KBO2 (R-3c)
functional: r²SCAN
average vibrational frequency of the potassium atoms: 136 cm^-1
average vibrational frequency of the boron atoms: 902 cm^-1
average vibrational frequency of the oxygen atoms: 496 cm^-1

La2MgNbO6 (P21/c)
functional: r²SCAN
average vibrational frequency of the lanthanum atoms: 125 cm^-1
average vibrational frequency of the magnesium atoms: 335 cm^-1
average vibrational frequency of the niobium atoms: 238 cm^-1
average vibrational frequency of the oxygen atoms: 380 cm^-1

LaInS3 (P21/m)
functional: r2SCAN+rVV10
average vibrational frequency of the lanthanum atoms: 98 cm^-1
average vibrational frequency of the indium atoms: 126 cm^-1
average vibrational frequency of the sulfur atoms: 219 cm^-1

ErZnAsO (P4/nmm)
functional: r²SCAN
average vibrational frequency of the erbium atoms: 123 cm^-1
average vibrational frequency of the zinc atoms: 139 cm^-1
average vibrational frequency of the arsenic atoms: 153 cm^-1
average vibrational frequency of the oxygen atoms: 437 cm^-1

Cu2B2Se3S (C2)
functional: r²SCAN
average vibrational frequency of the copper atoms: 135 cm^-1
average vibrational frequency of the boron atoms: 532 cm^-1
average vibrational frequency of the selenium atoms: 191 cm^-1
average vibrational frequency of the sulfur atoms: 321 cm^-1

InS (C2/m)
functional: r2SCAN+rVV10
average vibrational frequency of the indium atoms: 112 cm^-1
average vibrational frequency of the sulfur atoms: 237 cm^-1

NdAlGe2O7 (P21/c)
functional: r²SCAN
average vibrational frequency of the neodymium atoms: 147 cm^-1
average vibrational frequency of the aluminum atoms: 434 cm^-1
average vibrational frequency of the germanium atoms: 304 cm^-1
average vibrational frequency of the oxygen atoms: 482 cm^-1

La4O4SeS2 (Amm2)
functional: r²SCAN
average vibrational frequency of the lanthanum atoms: 137 cm^-1
average vibrational frequency of the oxygen atoms: 360 cm^-1
average vibrational frequency of the selenium atoms: 117 cm^-1
average vibrational frequency of the sulfur atoms: 214 cm^-1